Within r2SCAN on r2SCAN+rVV10 geometries, a T-phase (P42/nmc) HfO$_2$ (112) film with 8 layers of metal ions and vacuum on both sides (indexed in a 3.6 × 3.6 × 5.2 Å basis, double-sided HF adsorption, 1 per side per 36 Å² cell) (remark: not checked against measurements; it may have no barrier to the lower form; only metastable) is found to have a surface energy (mean of both faces, relative to the crystal and free HF at 0 K) of 0.45 J/m², an energy with respect to the bulk monoclinic (P21/c) phase and isolated HF at 0 K of 275.2 meV per cation and a [E(slab + n HF) − E(bare slab) − n E(HF)]/n of -3.141 eV.
Within LDA on r2SCAN+rVV10 geometries, a T-phase (P42/nmc) Hf$_{0.5}$Zr$_{0.5}$O$_2$ (101) film with 5 layers of metal ions and vacuum on both sides (indexing cell: 3.6 × 3.6 × 5.2 Å, cation order: alternating Hf/Zr planes, biaxial strain: +3%, adsorbates: none) (remark: not checked against measurements; it may have no barrier to the lower form; only metastable) is found to have a surface energy (mean of both faces, relative to the equally strained crystal) of 1.54 J/m², an E − E$_{bulk}$(monoclinic P21/c, unstrained) of 613.5 meV per cation and a vacuum-level shift on going from the negatively to the positively polarised face of -0.11 eV.
Within LDA on r2SCAN+rVV10 geometries, an m-ZrO$_2$ (010) slab in vacuum (P21/c, 6 cation layers) (with 1 × (2 N in place of 3 O) per side per cell, in-plane cell area 27 Å²) (remark: not checked against measurements) is found to have a surface energy (mean of both faces, relative to the crystal and free NH3 and H2O at 0 K) of 5.14 J/m², an excess energy over the bulk monoclinic (P21/c) polymorph and free NH$_3$ and H$_2$O molecules at 0 K of 1433.2 meV per cation, a substitution energy relative to the bare film per 3 O replaced with 2 N, with NH$_3$ as reactant and H$_2$O as product (negative if favourable) of 5.956 eV and an absolute value of the vacuum-level discontinuity across the film of 0.00 eV.